Ta$_{5}$VMo$_{4}$ (110) in P4/mmm, 6.8 Å film | WC | density of states within about 0.2 eV of the Fermi level: 1.136 states/eV per atom
CoAg$_{2}$Al$_{2}$ (110) in I4mm, 14.6 Å film | vdW-DF2 | density of states within about 0.2 eV of the Fermi level: 0.495 states/eV per atom | spin polarisation near the Fermi level: -9.58 % | largest spin moment on one atom: 0.965 μB
ZrAu$_{2}$, (100) surface slab, about 7 Å thick, with Cu for the outermost Au | HSE12s | density of states within about 0.2 eV of the Fermi level: 0.409 states/eV per atom | spin polarisation near the Fermi level: 44.22 % | largest spin moment on one atom: 0.623 μB
Au$_{2}$Cu$_{2}$Sn$_{3}$Bi (11-20) in P3m1, 10.7 Å film | r2SCAN+SOC | density of states within about 0.2 eV of the Fermi level: 0.427 states/eV per atom
CaRuCuSi$_{2}$ (100) in I-4m2, 8.0 Å film | HSE03 | density of states within about 0.2 eV of the Fermi level: 0.459 states/eV per atom
MoPt$_{3}$Cu$_{2}$ in P4/mmm | r2SCAN+SOC | density of states within about 0.2 eV of the Fermi level: 0.601 states/eV per atom
TiW$_{2}$NbO$_{8}$ (010) in Imm2, 3.4 Å film | GGA-PBEsol (remark: doubtful) | density of states within about 0.2 eV of the Fermi level: 0.520 states/eV per atom
ordered Hf$_{0.25}$Zr$_{0.75}$N (110) in P4/mmm, 6.8 Å film | r²SCAN | density of states within about 0.2 eV of the Fermi level: 0.320 states/eV per atom
Mg3Ir2RhIn3 in P-62m, (10-10) surface, 19.9 Å film | r²SCAN | density of states within about 0.2 eV of the Fermi level: 0.393 states/eV per atom
4Hb-TaS$_{2}$, 2D form, 3 layers | HSE06+D3(BJ) | density of states within about 0.2 eV of the Fermi level: 0.435 states/eV per atom
Ti$_{5}$RhSb$_{2}$ (101) in I4/mcm, 11.5 Å film | r²SCAN | density of states within about 0.2 eV of the Fermi level: 1.109 states/eV per atom
NiCuTe in F-43m, (110) surface, 6.1 Å film | HSE | density of states within about 0.2 eV of the Fermi level: 0.448 states/eV per atom